compound  space group  theory  remark  highest zone-center phonon [cm⁻¹]
Nb4W2CoAl  R-3m  DFT-PBEsol  without LO-TO splitting  320
ordered Sr5N2Se0.5S1.5  P1  PET-OMAD-S (machine-learned potential)  without LO-TO splitting  406
rock-salt yttrium monotelluride  -  PET-MAD-S 1.6 (machine-learned potential)  without LO-TO splitting  169
ordered TiFeCoAl0.5Ga0.5  P-4m2  DFT-PBEsol  without LO-TO splitting  406
ordered Hg0.2Zn0.8S0.2Se0.8  I-4m2  DFT-PBEsol  without LO-TO splitting  290
La3Au2  I4/mmm  hybrid DFT (HSE06)  doubtful: it relaxed to a cell whose proportions differ from the given one's by over 8%; without LO-TO splitting  105
InGaNAs  Pmm2  MACE-MPA-0 (machine-learned potential)  doubtful: it relaxed to a cell whose proportions differ from the given one's by over 8%; without LO-TO splitting  407
C3H20Cl2N2O5Pt  P-1  rVV10  without LO-TO splitting  3606
ordered Zr0.5Ti0.5NiAuAl  P3m1  PET-OMat-S (machine-learned potential)  without LO-TO splitting  323
Mg2Fe3In  R-3m  DFT-PBEsol  without LO-TO splitting  295
ordered Cd0.25Zn0.5Hg0.25S  I-4  Stillinger-Weber (force field)  without LO-TO splitting  454
Ba3Al2In4  C2/m  PET-OMAD-S (machine-learned potential)  without LO-TO splitting  235
Li3AgAl4O8  R-3m  SevenNet-0 (machine-learned potential)  without LO-TO splitting  765
Ru7In3  C2/m  DFT-PBEsol  without LO-TO splitting  245
Fe4IrCoSi2  P-4m2  PET-OMat-S (machine-learned potential)  without LO-TO splitting  346
TiWO5  C2/c  DFT-PBEsol  without LO-TO splitting  1002